Calculated properties

Pb3 Se7 Zr2 [I4/mmm, #139] by LAK (remark: doubtful: it includes the strain energy of another functional's geometry) => formation energy from the elements -0.8 eV atom⁻¹
C1 N5 V6 [P2/m, #10] by r2SCAN meta-GGA => formation energy from the elements -1.1 eV atom⁻¹
Ge1 Si1 [R3m, #160] by DFT (PBE) => formation energy from the elements 0.0 eV atom⁻¹
Co7 Ge6 Ti4 [Im-3m, #229] by LAK (remark: doubtful: it includes the strain energy of another functional's geometry) => formation energy from the elements -0.2 eV atom⁻¹
FeCo4Ni3 [P3m1] by DFT (PBEsol) => formation energy from the elements 0.0 eV atom⁻¹
In4 S1 Se1 Te2 [P3m1, #156] by DFT-LDA (remark: doubtful: it includes the strain energy of another functional's geometry) => formation energy from the elements -0.4 eV atom⁻¹
HgZn2PAs [P4mm] by PBE+D3(BJ) => formation energy from the elements 0.1 eV atom⁻¹
Mg5 O6 Zn1 [R3, #146] by DFT-LDA => formation energy from the elements -2.8 eV atom⁻¹
I6 Zn1 Zr1 [R3, #146] by PET-OMat-S+D3(BJ) (machine-learned potential) => formation energy from the elements -1.1 eV atom⁻¹
Cd1 Mg1 S1 Se1 [Pmm2, #25] by DFT (PBE) => formation energy from the elements -1.0 eV atom⁻¹
Ag4 I5 Na1 [C2/m, #12] by DFT (PBE) => formation energy from the elements -0.5 eV atom⁻¹
C4 Eu1 Zr1 [C2/m, #12] by DFT (PBEsol) => formation energy from the elements -0.1 eV atom⁻¹
F12 Mn1 Sb2 [P-1, #2] by DFT-LDA (remark: doubtful: it includes the strain energy of another functional's geometry) => formation energy from the elements -2.4 eV atom⁻¹
Ge2 Se1 Te1 [Pmc21, #26] by rVV10 => formation energy from the elements -0.2 eV atom⁻¹
BP (boron phosphide) [P-6m2, #187] by PET-OMat-S (machine-learned potential) (remark: doubtful: it includes the strain energy of another functional's geometry) => formation energy from the elements 0.0 eV atom⁻¹ [expt.: BP (cubic, F-43m): formation enthalpy -29 kcal/mol (295 K, from violet phosphorus)]
Ga1 Ge1 Sb1 Se4 [I-4m2, #119] by r2SCAN+rVV10 (remark: doubtful: it includes the strain energy of another functional's geometry) => formation energy from the elements -0.2 eV atom⁻¹
O8 Pb1 Sn3 [Cmmm, #65] by MACE-MPA-0 (machine-learned potential) => formation energy from the elements -1.6 eV atom⁻¹
Al3 Ni5 [Cmmm, #65] by DFT (PBEsol) => formation energy from the elements -0.6 eV atom⁻¹
Cs1 O6 V1 W1 [Imma, #74] by PBE+U => formation energy from the elements -2.3 eV atom⁻¹
S2 Se2 Sn1 Ti1, 2D sheet by rSCAN (remark: doubtful: it includes the strain energy of another functional's geometry) => formation energy from the elements -0.8 eV atom⁻¹
La1 Lu1 Mg1 S4 [I4mm, #107] by MACE-MPA-0 (machine-learned potential) => formation energy from the elements -1.6 eV atom⁻¹
Ta2TiC3 [Immm] by LAK (remark: doubtful: it includes the strain energy of another functional's geometry) => formation energy from the elements -0.8 eV atom⁻¹
Al2 Ge1 O5 [Pnma, #62] by MACE-MPA-0+D3(BJ) (machine-learned potential) => formation energy from the elements -2.7 eV atom⁻¹
Al1 As2 Ga2 Sb1 [P3m1, #156] by PET-MAD-S 1.6 (machine-learned potential) => formation energy from the elements -0.4 eV atom⁻¹